First-principles data

Formula; Symmetry; Case; Method; Remark; Work function [eV]
Ca2Rh6B; Fm-3m; (111) surface, 9.3 Å film; r²SCAN+rVV10; -; 3.98
Mo2V; I4/mmm; (001) surface plane, slab thickness = 4.6 Å; MVS; doubtful; 3.91
ordered CoGa0.8Al0.2; P4/mmm; (101) surface plane, slab thickness = 11.1 Å; LDA; -; 4.19
CuPdHf; I4mm; (110) surface plane, slab thickness = 9.5 Å; PBEsol; -; 4.36